Computed values

Q: What does HISS+SOC give for HfMoV4 (space group F-43m)?
A: The mean density of states in a window of roughly ±0.2 eV centred on E_F is 0.888 states/eV per atom.

Q: What does LDA+SOC give for MoWV4 (space group F-43m)?
A: The mean density of states in a window of roughly ±0.2 eV centred on E_F is 0.634 states/eV per atom.

Q: What does PBEsol give for Mo2Al (space group I4/mcm)?
A: The mean density of states in a window of roughly ±0.2 eV centred on E_F is 0.746 states/eV per atom, the polycrystalline shear modulus in the Voigt-Reuss-Hill approximation is 97.92 GPa, the E_VRH is 253.7 GPa, the elastic tensor component C11 is 317.9 GPa, the elastic tensor component C12 is 177.3 GPa and the elastic tensor component C13 is 128.8 GPa.

Task: estimate the HSEsol result for MoRuRhPt (space group Pmmm).
Answer: mean density of states in a window of roughly ±0.2 eV centred on E_F 0.637 states/eV per atom and mean Fermi speed 5.186 10⁵ m/s

Task: estimate the HSE06 result for Sr4As2N (space group I4/mmm) (on the lattice of Sr4Au2N).
Answer: mean density of states in a window of roughly ±0.2 eV centred on E_F 0.600 states/eV per atom

Q: What does BEEF-vdW give for V3Sn (space group P4/mmm)?
A: The mean density of states in a window of roughly ±0.2 eV centred on E_F is 0.943 states/eV per atom and the mean Fermi speed is 2.213 10⁵ m/s.

Q: What does PBEsol give for MgYZn4 (space group Immm)?
A: The mean density of states in a window of roughly ±0.2 eV centred on E_F is 0.442 states/eV per atom, the polycrystalline shear modulus in the Voigt-Reuss-Hill approximation is 36.35 GPa, the E_VRH is 92.79 GPa, the Hill-averaged Poisson ratio is 0.276, the speed of sound (longitudinal, polycrystalline) is 4.528 km/s and the speed of sound (shear waves, polycrystal) is 2.518 km/s.

Q: What does HSEsol give for Zn2Sc6O (space group Fm-3m)?
A: The mean density of states in a window of roughly ±0.2 eV centred on E_F is 0.702 states/eV per atom, the polycrystalline shear modulus in the Voigt-Reuss-Hill approximation is 59.15 GPa, the E_VRH is 143.7 GPa, the elastic tensor component C11 is 146.7 GPa, the elastic tensor component C12 is 52.37 GPa and the elastic tensor component C44 is 68.84 GPa.